## boundary in a bicrystal of WC-type TaN twinned on (41-53)
r2SCAN meta-GGA results
remark: not checked against measurements; a lower structure may exist
interfacial energy of the grain boundary: 3.123 J m-2
area-normalized excess volume: 0.77 angstrom